DFT results

Zr8Mo [I4/mmm] by HISS → theoretical band gap E_g 0.00 eV
In6AlGaP8 [Amm2] by hybrid DFT (HSE06) → theoretical band gap E_g 1.81 eV
Bi2TeO6 [Cmce], +2% strain along [010], no Poisson relaxation by hybrid DFT (HSE06) → theoretical band gap E_g 2.75 eV
La2Ir4Si4ON [P4/mmm] by hybrid DFT (HSE06) → theoretical band gap E_g 0.00 eV
KAg3CdC6N6 [P312] by WC → theoretical band gap E_g 2.71 eV
Al2Se3 [C2/c] by hybrid DFT (HSE06) → theoretical band gap E_g 0.87 eV [experiment: Al2Se3 (wurtzite, P63mc): band gap = 3.1 eV (298 K)]
Zr3WSe6 [R-3] by hybrid DFT (HSE06) → theoretical band gap E_g 0.00 eV
Mo2Al2C [P63/mmc], on the lattice of Mo2Ga2C by AM05 → theoretical band gap E_g 0.00 eV
Ca2Ti2O5 [P4/mmm], using the Sr2Ti2O5 cell parameters by DFT (r2SCAN) → theoretical band gap E_g 0.00 eV
MgPt2 [Pnma] by HISS → theoretical band gap E_g 0.00 eV
Ti3Cu2AgS8 [R-3m] by DFT (PBEsol) → theoretical band gap E_g 0.00 eV
FeSn2TaO8 [Immm] by DFT (r2SCAN) (remark: not the ground state) → theoretical band gap E_g 1.51 eV
Ge7Si [P-4m2], +1% uniaxial strain along [100] by HSE03 → theoretical band gap E_g 0.60 eV
LaAu6Si2 [P4/mmm] by PBEsol+SOC → theoretical band gap E_g 0.00 eV
C6H16B2Cl4N2 [P-1], +4.5% biaxial strain in the (001) plane by mTASK → theoretical band gap E_g 8.47 eV
TlCu2BiCl6 [R-3] by hybrid DFT (HSE06) → theoretical band gap E_g 3.42 eV
Ag2WBr6 [R-3], ε_biax = +0.75% in the (0001) plane by DFT (LDA) → theoretical band gap E_g 0.00 eV
K3SeF [Pm-3m], using the K3TeF cell parameters by HSE06@PBE → theoretical band gap E_g 2.87 eV
Cs4KCuO2S [P4/mmm] by hybrid DFT (HSE06) → theoretical band gap E_g 2.18 eV
chalcopyrite-type CuPN2, ε_biax = +0.8% in the (100) plane by hybrid DFT (HSE06) → theoretical band gap E_g 3.36 eV
Ba6AlBiSb [P-6] by hybrid DFT (HSE06) → theoretical band gap E_g 0.00 eV
Ag2GeSiTe4 [Aem2] by OFR2 → theoretical band gap E_g 0.30 eV
Pt2Cu2Mn [R-3m], on the lattice of Pt2Cu2Al by mBEEF → theoretical band gap E_g 0.00 eV
CrAlF6 [R-3] by RS-DDH → theoretical band gap E_g 8.29 eV
F [I4/m], under an applied pressure of 2 GPa by TASK → theoretical band gap E_g 3.86 eV
V2Mo5 [C2/m] by hybrid DFT (HSE06) → theoretical band gap E_g 0.00 eV
Nb2GaC [R-3m] by hybrid DFT (HSE06) → theoretical band gap E_g 0.00 eV
TaRhNi4 [F-43m], (111) plane strained biaxially by +2%, remaining dimensions unchanged by hybrid DFT (HSE06) → theoretical band gap E_g 0.00 eV
NiOBr [Pmmn] by PBEsol+DMFT → theoretical band gap E_g 0.00 eV
Cd2Zn2Se3Te [C2], (001) plane strained biaxially by +1%, remaining dimensions unchanged by evGW0@r2SCAN → theoretical band gap E_g 1.72 eV
Ga4SnSb2Se [I-42m] by HSE12s → theoretical band gap E_g 0.67 eV
Ir5Cu2Ni [R-3m] by DFT (r2SCAN) → theoretical band gap E_g 0.00 eV